First-principles data

Formula	Space group	System	Theory	Remark	Result
gas-phase dissociative electron attachment e⁻ + RhCp(CO)(PMe3) → RhCp(CO)⁻ + PMe3	-	-	PBE0-D3(BJ)//ωB97X-D3(BJ)	not checked against measurements	thermochemical threshold energy at 0 K 1.14 eV
m-ZrO2	-	Ge on the Zr site (Ge_Zr), overall spin moment 1 μB when the defect charge is -1, 0 μB when it is -2	DD-r²SCAN	one charge is never the lowest (negative U); the host also self-traps holes; such values missed their lab check	vertical emission energy if radiative (hole capture at charge -2) 2.80 eV; vertical photoionization energy (hole release from charge -1) 5.15 eV
the reaction MoF6* → MoF5* + F* on Mo(110) precovered with 10.7 F per nm²	-	1.12 nm² cell	r²SCAN+rVV10//rev-vdW-DF2	the same calculation in rev-vdW-DF2 missed its lab check on clean surfaces' barriers; the layer rearranges into a higher form than its reference, and a lower one may exist; the layer has a lower arrangement that the search missed; DFT didn't follow the whole path	activation barrier from the adsorbed reactant 0.18 eV
polar orthorhombic Pca2₁ Hf0.5Zr0.5O2 with a proton bound to O at the 180° domain wall on (010)	-	tetragonal pattern: kept, polar layers: in register, cation order: alternating planes along c, defect charge: +1, position in nonpolar parent cell: (0.25, 0.75, 0.25), O site coordination: 3, wall area per defect: 53 Å²	HSE06 on r²SCAN+rVV10 geometries	not checked against measurements; the proton changes its anion as the wall passes; a lower form on the path isn't counted; uncorrected for its images' field, which can attract the wall	binding energy to the wall (positive if they attract) -0.001 eV
O on N's site in a stack of monoclinic ZrO2(010) between TiN(001) electrodes with 5.5 more O per nm²	-	at interface 1 in the electrode's terminating plane, bound to 5 Ti, defect density 9.2×10¹³ per cm²	PBEsol	one site in one model	Bader charge of the O atom -1.30 e
Ta(NtBu)(NEt2)3 adsorbed on bare α-Al2O3(0001)	-	coverage 0.73 per nm², intact	r²SCAN+rVV10	partly dissociated, with a bond stretched by over 18%	shortest bond from adsorbate Ta to surface O 2.18 Å; shortest bond from adsorbate N to surface Al 1.88 Å; largest change in Ta-N bond length on adsorption 0.371 Å; largest change in C-N bond length on adsorption 0.037 Å; largest change in C-H bond length on adsorption 0.017 Å
CHCHCHCCHO on Cu(111)	-	-	rev-vdW-DF2	-	net Bader charge on the adsorbate -0.99 e; work function change on adsorption (one adsorbate per 0.9 nm²) -0.64 eV; highest harmonic wavenumber of the adsorbate 3015 cm-1
methylated amorphous SiO2 as a model for SiOCH, with 2.8 Si–CH3 nm⁻² and 1.4 OH nm⁻²	-	reaction O-H* + Ru(EtCp)2 → O-Ru(EtCp)* + EtCpH (Ru(EtCp)2 = bis(ethylcyclopentadienyl)ruthenium) at a full inhibitor layer of bis(dimethylamino)dimethylsilane (bound by SiMe2(NMe2)2 + H* → SiC4H12N* + C2H7N; 0.7 per nm²), supercell area of 1.45 nm²	HSE06-D3(BJ)//r²SCAN+rVV10	not checked against measurements; one patch of a glass that a learned potential made; the slab may have a lower form	reaction energy (from the separated reactants to the adsorbed products) 1.10 eV; reaction energy (from the separated reactants to the separated products) 2.40 eV
the gas-phase reaction GaHEt2 → GaEt2 + H	-	-	ωB97M-V//PBE0-D3(BJ)	not checked against measurements	bond dissociation enthalpy at 298 K 335.8 kJ/mol; Gibbs energy of reaction at 298 K and 1 bar 303 kJ/mol; Gibbs energy of reaction at 500 K and 1 bar 281 kJ/mol; Gibbs energy of reaction at 700 K and 1 bar 258 kJ/mol
the aqueous equilibrium [SbCl3(H2O)] + Cl⁻ ⇌ [SbCl4(H2O)]⁻	-	-	ωB97M-V/C-PCM//B3LYP-D4 with no outer waters	the same calculation in ωB97M-V/SMD missed its lab check	log10 of the binding constant at 25 °C 4.3
gaseous Mo(NtBu)2(OH)	-	name: bis(tert-butylimido)(hydroxo)molybdenum	ωB97M-V//ωB97X-D3(BJ)	-	Mo 4d share of the orbital emptied by vertical ionization 62 %; Mo 5s share of the orbital emptied by vertical ionization 21 %; N 2p share of the orbital emptied by vertical ionization 9 %; share of the orbital emptied by vertical ionization that lies outside the free atoms' occupied shells 4 %; root-mean-square radius of the orbital emptied by vertical ionization 1.5 Å
tetragonal (P42/nmc) Hf0.5Zr0.5O2 with Sn on 6.25% of the cation sites	-	clamped to the polar phase's (001) plane at 0% biaxial strain, in its own lowest orientation, one quasi-random Hf15Zr15Sn2O64 cell	PBEsol	not checked against measurements	mean optical permittivity 5.32
reaction RuCl(CO)4(g) + e⁻ → Ru(CO)4⁻(g) + Cl(g)	-	-	PBE0-D3(BJ)//ωB97X-D3(BJ)	not checked against measurements	thermochemical threshold energy at 0 K 0.91 eV
wurtzite ZnO	-	zinc–oxygen divacancy (V_Zn–V_O), charge 0, atom: Zn with 4 O at 1.89 to 2.02 Å, 3.1 Å from the defect	r2SCAN	-	Bader charge of Zn (ground state) 1.27 e; change in the Bader charge of Zn (from the perfect crystal) 0.00 e
Ru on Ta's site in amorphous Ta50N32O18	-	mean over sites	r2SCAN	a learned potential made the glass	Bader charge of Ru -0.06 e; Bader volume of Ru 15.9 Å³; magnetic moment of Ru 0.0 μB; distance from Ru to its nearest atom 2.06 Å
CH3CH2O on Co(0001)	-	-	rev-vdW-DF2	-	net Bader charge on the adsorbate -0.54 e; work function change on adsorption (one adsorbate per 0.85 nm²) -0.76 eV; highest harmonic wavenumber of the adsorbate 3010 cm-1
Ru at the coincidence interface of Cu(111) with two sheets of graphene	-	substituting on the most compressed Cu site, one solute atom per 0.66 nm², matched at 12:13 surface cells, rotated by 16.1°, graphene strained by -1.5% and -1.5%	r²SCAN+rVV10	not checked against measurements; an idealized interface, with no sites tried inside the graphene	segregation energy from a substitutional site in bulk Cu (negative if bound) 0.15 eV
bare Pt(111)	-	reaction MoO2Cl2 → MoO2Cl* + Cl* at a full inhibitor layer of aniline (bound by aniline → aniline*; 1.8 per nm²), 1.67 nm² cell, gas at 10 Pa	transition-state theory on rev-vdW-DF2//r²SCAN+rVV10	not checked against measurements; an unconfirmed saddle; the product can fall back, so it assumes a further step that takes 1 s; with estimated vibrations	log10 of the net rate per site in s⁻¹, ignoring competing reactions (250 °C) 0.6; log10 of the net rate per site in s⁻¹, ignoring competing reactions (400 °C) -2.4; log10 of the net rate per site in s⁻¹, ignoring competing reactions (550 °C) -4.3
the gas-phase dissociative electron attachment e⁻ + MoCp2(OMe) → MoCp2⁻ + OCH3	-	-	B2GP-PLYP-D3(BJ)//ωB97X-D3(BJ)	not checked against measurements	thermochemical threshold energy at 0 K 2.07 eV
(0001)-oriented β-Si3N4 with 6.0 NH2 and 6.0 NH surface species per nm²	-	band of the scissor of NH2 bonded to Si (4 modes per cell) at the reacting site before the step N-H* + SiMe3(NMe2) → N-SiMe2(NMe2)* + CH4, simulation cell of 1.5 nm²	rev-vdW-DF2	not checked against measurements	infrared intensity (per cell, field normal to the surface) 110 km/mol
TaN	Fm-3m, No. 225	randomly distributed Si_Ta substitutional defects, mean over directions with stationary atoms, defect-to-lattice-site ratio 2.9:100, or 6% of the tantalum positions	r²SCAN + Kubo-Greenwood on PBEsol geometries	not checked against measurements; may be somewhat high, as the method gives the perfect crystal a resistivity too; the perfect host distorts too; part may come from the host's own distortion	residual resistivity 64.6 μΩ cm; residual resistivity per defect concentration 22 μΩ cm per % of sites
CH3CO* + O* → CH2CO* + OH* on Ir(111)	-	-	rev-vdW-DF2	the barrier may be too low, as DFT didn't follow the whole path	C-H distance in the transition state (breaking bond) 1.64 Å; H-O distance in the transition state (forming bond) 1.09 Å; magnitude of the transition state's imaginary frequency (rigid slab) 160 cm-1; net Bader charge on the adsorbate in the transition state -0.93 e; zero-point correction to the forward barrier -0.11 eV
reaction SiH3(NCO)(g) + e⁻ → SiH2(NCO)(g) + H⁻(g)	-	-	CCSD(T)//ωB97X-D3(BJ)	not checked against measurements	thermochemical threshold energy at 0 K 3.20 eV
amorphous Al2O3 sandwiched between TiN(001) electrodes with 5.2 additional O atoms/nm²	-	Ti atom (bonded to 1 O at 1.90 Å and 6 N at 2.10 to 2.35 Å; bonded to the added O; 4.3 Å into the electrode from the electrode's outer plane) at interstitial O (3.2 Å into the electrode from the electrode's outer plane) in a stack	r²SCAN ΔSCF	atoms' shifts narrowly missed their lab check; one small model of the interface; the stack has a lower, rebuilt form	core-level Ti 2p binding-energy shift (relative to the same atom without the defect) 0.27 eV